Within optB88-vdW//rev-vdW-DF2, dissociation of adsorbed CH2N into CH2* and N* on Al-terminated Al3Ta(110) (remark: not checked against measurements) is found to have a reaction energy (each species adsorbed separately) of -0.25 eV.
A surface Ru atom (bonded to H and 9 Ru; level with the adsorbate-free surface's top heavy atom; one of 2 alike) beside the adsorbed product of the step NMe2* → MeN=CH2* + H* (earlier: NMe2 is adsorbed alone) on adsorbate-free Ru (0001) facet (surface coverage 0.99 nm⁻²) was studied in r²SCAN+rVV10 (remark: the product may have lower forms), where its bond length Ru-H equals 1.91 Å, its shortest bond length Ru-Ru equals 2.57 Å and its longest bond length Ru-Ru equals 2.74 Å.
Ba-doped polar orthorhombic HfO2 (Pca2₁) with Ba on 3.12% of cation sites and charge-compensating vacancies on 1.56% of O sites ((111)-oriented film at +2% biaxial strain, single Hf31BaO63 special quasirandom structure, lowest unconstrained polarization-switching path found for 32 formula units) was studied in PBEsol (remark: not checked against measurements), where its switching barrier equals 27.6 meV per formula unit.
the gas-phase dissociative electron attachment e⁻ + GaEt2Cl → GaEt2⁻ + Cl was studied in r²SCAN-D4//ωB97X-D3(BJ) (remark: not checked against measurements), where its thermochemical threshold energy at 0 K equals 3.73 eV.